{"formula": "TiN (100), bare", "case": "reaction WOCl4 → WOCl3* + Cl* at a full inhibitor layer of butanethiol (bound by BuSH → C4H9S* + ½ H2; 5.6 per nm²), less one molecule per cell,, 1.78 nm² cell", "xc": "r2SCAN+rVV10", "remark": "not checked against measurements; other bonds change too; the adsorbed precursor is ionized, so this holds only at about one per cell; the inhibitors move aside, over an unknown barrier; the reference layer relaxed to a lower form; the top may be a constrained point on the way into the layer", "activation barrier (from the adsorbed state) [eV]": 0.77}
{"formula": "dried amorphous SiO₂ surface exposing strained Si sites (free OH density 1.4 nm⁻²)", "case": "reaction RuCp2 → Ru(C5H5)* + C5H5* (opening one of the surface's Si-O bonds; RuCp2 = bis(cyclopentadienyl)ruthenium), 1.45 nm² cell", "xc": "HSE06-D3(BJ)//r2SCAN+rVV10", "remark": "r2SCAN+rVV10 missed its lab check on barriers; an unconfirmed saddle; one patch of a glass that a learned potential made; the slab has a lower form", "activation barrier (from the adsorbed state) [eV]": 1.24, "transition-state energy (relative to the separated reactants) [eV]": 0.35}
{"formula": "amorphous HfO₂ surface bearing 6.7 OH groups per nm²", "case": "reaction C6H15OSi* + H2O → C6H16OSi + OH* at a full inhibitor layer of butyl(dimethylamino)dimethylsilane (bound by SiMe2(nBu)(NMe2) + H* → SiC6H15* + C2H7N; 2.5 per nm²), 1.19 nm² cell", "xc": "HSE06-D3(BJ)//r2SCAN+rVV10", "remark": "r2SCAN+rVV10 missed its lab check on layers' densities and losses; crowded by its periodic images; one patch of a glass that a learned potential made", "activation barrier (from the adsorbed state) [eV]": 0.62, "transition-state energy (relative to the separated reactants) [eV]": -0.27}
{"formula": "amorphous Si₃N₄ with 4.3×10¹⁴ cm⁻² NH₂ and 4.3×10¹⁴ cm⁻² NH", "case": "reaction C4H7O2* + H2O → nPrCOOH + OH* at a full inhibitor layer of butanoic acid (bound by nPrCOOH + NH2* → C4H7O2* + NH3; 4.3 per nm²), 1.16 nm² cell", "xc": "ωB97M-V//r2SCAN+rVV10", "remark": "r2SCAN+rVV10 missed its lab check on layers' densities and losses; a higher saddle may lie on the way; a lower path may exist; an unconfirmed saddle; its edge-sharing tetrahedra may be unusually reactive; one patch of a glass that a learned potential made; the slab has a lower form", "activation barrier (from the adsorbed state) [eV]": 1.00, "transition-state energy (relative to the separated reactants) [eV]": 0.37}
{"formula": "H-capped silicon (100)-(2×1) surface, one H on each atom of the dimers", "case": "reaction Si-H* + Hf(MeCp)2Me(OMe) → Si-OMe* + HfH(MeCp)2Me (Hf(MeCp)2Me(OMe) = methoxo(methyl)bis(methylcyclopentadienyl)hafnium), 1.18 nm² cell", "xc": "HSE06-D3(BJ)//r2SCAN+rVV10", "remark": "r2SCAN+rVV10 missed its lab check on barriers; a higher saddle may lie on the way; an unconfirmed saddle", "activation barrier (from the adsorbed state) [eV]": 1.45, "transition-state energy (relative to the separated reactants) [eV]": 0.61}
{"formula": "clean W(110) surface", "case": "reaction Mo(NMe2)4 → C8H23MoN4* + H* (by C-H scission; Mo(NMe2)4 = tetrakis(dimethylamido)molybdenum) at a full inhibitor layer of aniline (bound by aniline → C6H6N* + ½ H2; 2.7 per nm²), less one molecule per cell,, 1.48 nm² cell", "xc": "rev-vdW-DF2//r2SCAN+rVV10", "remark": "not checked against measurements; an unconfirmed saddle; its electronic state is in doubt", "activation barrier (from the adsorbed state) [eV]": 0.64}